First-principles data

crystal & case & functional & remark & energy of the heaped or upright form less the flat-lying form [eV] \\
\hline
3-atom Cu cluster on bare bixbyite In2O3(111) & unreacted adsorbed state & DFT-PBEsol & the same calculation in r2SCAN+rVV10 missed its lab check & 0.23 \\